reaction Ru(cymene)(chd)(g) + 16 NH3(g) → Ru(s) + 16 HCN(g) + 27 H2(g), chd: 1,3-cyclohexadiene, cymene: p-cymene
functional: rev-vdW-DF2
remark: this method missed its lab check, putting depositions too far uphill
ΔE_rxn (electronic): 35.49 eV
free energy change of the reaction at 200 °C, 1 bar of each gas: 12.41 eV
free energy change of the reaction at 300 °C, 1 bar of each gas: 8.91 eV
free energy change of the reaction at 400 °C, 1 bar of each gas: 5.34 eV

ferroelectric orthorhombic HfO2, V_O center, charge -1, spin 1/2, on the O site with 4 Hf at a mean 2.18 Å, about C1 symmetry, nucleus: Hf with 6 O at 2.04 to 2.23 Å, 3.38 Å from the atom with the most spin
functional: DD-PBE0 on HSE06 geometries
remark: hardly checked against measurements for such a metal; the electron may be partly the host's own; the orbital term is left out, and may be large; the isotropic part lacks core polarization
Hf-177 isotropic HFCC: 71.7 MHz
axial part (A∥ − A_iso)/2 of the ¹⁷⁷Hf hyperfine tensor: 5.53 MHz

amorphous indium gallium zinc oxide (In:Ga:Zn = 1:2:1 in atomic ratio) with interstitial oxygen, Fermi level at the conduction band edge, relative to ½O2
functional: HSE06 (relaxed in HSE06)
remark: a learned potential made the glass; not checked against measurements, and a related check on crystals missed
standard deviation of the site-dependent formation energy for the charge state q = 0: 0.22 eV
standard deviation of the site-dependent formation energy for the charge state q = -1: 0.31 eV
standard deviation of the site-dependent formation energy for the charge state q = -2: 0.37 eV

single Cl atom adsorbed on a free-standing buckled antimonene monolayer
functional: r2SCAN+rVV10
remark: not checked against measurements
neutral defect formation energy referenced to Cl2 gas: -0.71 eV

α-AlF3 (R-3c), Cd_Al center
functional: r2SCAN
remark: this charge state isn't settled
dNN(Cd–F) at q = 0: 2.01 angstrom
displacement of Cd from the lattice site in charge state 0: 0.00 angstrom
dNN(Cd–F) at q = -1: 2.14 angstrom
displacement of Cd from the lattice site in charge state -1: 0.00 angstrom

low-cristobalite SiO2(101) with 4.9 single silanol groups per square nanometre, reaction O-Zr(NMe2)3* + H2O → O-Zr(NMe2)2(OH)* + HNMe2 (co-reactant's ligand exchange; following O-H* + Zr(NMe2)4 → O-Zr(NMe2)3* + HNMe2; the grafted Zr is bonded to one O and one OH of the surface), A = 1.63 nm² per surface cell
functional: r2SCAN+rVV10
remark: not checked against measurements; the starting surface has a lower form
adsorption energy prior to reaction, negative for binding: -0.79 eV
reaction energy at the most stable site found, from separated reactants to separated products: -0.66 eV

amorphous In-Ga-O with In:Ga = 1:2, Ga atom (bonded to 5 O; 3.54 Å from the defect) at an O vacancy (charge +2; the missing O was bonded to 1 In and 2 Ga; nearest metals In at 1.9 Å, Ga at 2.0 Å, Ga at 2.1 Å, In at 3.3 Å and In at 3.4 Å)
functional: LAK on r2SCAN geometries
remark: such values missed their lab check; a learned potential made the glass; includes a lasting rearrangement of the glass; the sign means little, as η is near 1
C_Q(⁷¹Ga): -27.3 MHz

dissociative ionization of gas-phase POCl2 by electron impact to give POCl⁺ + Cl + 2e⁻
functional: PBE0-D3(BJ)//ωB97X-D3(BJ)
remark: not checked against measurements
Eth (thermochemical, 0 K): 12.76 eV